Computed values

Q: What does DFT-r2SCAN give for Sr2HfTiO6 (P4/mmm)?
A: The volume is 13.0 A^3/atom.

Task: estimate the DFT-PBEsol result for orthorhombic MgGeN2 (Pna21).
Answer: electron effective mass 0.24 m_0

Q: What does SevenNet-l3i5+D3(BJ) (machine-learned potential) give for TiSiO4 (P-6m2) (remark: without LO-TO splitting)?
A: The maximum zone-center phonon frequency (no LO-TO splitting) is 1143 cm⁻¹.

Task: estimate the DFT-PBE result for AlCuAg (P3m1) (-2.4% uniaxial deformation along [0001]).
Answer: DOS within ~0.2 eV of E_F 0.307 states/eV per atom and Fermi velocity averaged over the Fermi surface 9.035 10⁵ m/s

Task: estimate the HSE06+D3(BJ) result for AuI (P6_3mc).
Answer: calculated minimum direct band gap 0.715 eV

Q: What does r2SCAN+SOC give for SnAuInLi (F-43m) (remark: doubtful)?
A: The Fermi velocity averaged over the Fermi surface is 8.808 10⁵ m/s.

Q: What does DFT-PBE give for AlGaPSb (R3m) ((0001) in-plane biaxial strain of -1%)?
A: The lowest ω_opt(Γ) (< 0 if imaginary) is 69.58 cm⁻¹.

Q: What does WC give for AlCoMoTi (Pmmm) ((010) in-plane biaxial strain of -3%)?
A: The DOS within ~0.2 eV of E_F is 1.025 states/eV per atom, the Fermi velocity averaged over the Fermi surface is 3.022 10⁵ m/s, the strain energy is 26.49 meV/atom and the ⟨σ_∥⟩ (tension positive) is -10.41 GPa.

Task: estimate the PET-OMat-S+D3(BJ) (machine-learned potential) result for Al4GaSb5 (R3m).
Answer: volume 29.1 A^3/atom

Q: What does DFT-PBE give for MoIrO5 (Amm2)?
A: The a-axis length is 3.775 Å, the cell parameter along the b axis is 3.936 Å, the lattice parameter c is 12.46 Å, the density ρ is 6.606 g/cm3, the mean nearest-neighbour distance is 1.894 Å and the min. O–1NN distance is 1.783 Å.

Task: estimate the SCAN result for CdZn9 (Amm2).
Answer: DOS within ~0.2 eV of E_F 0.219 states/eV per atom

Task: estimate the PET-OMat-S (machine-learned potential) result for InGa5As6 (P3m1).
Answer: bulk modulus 56 GPa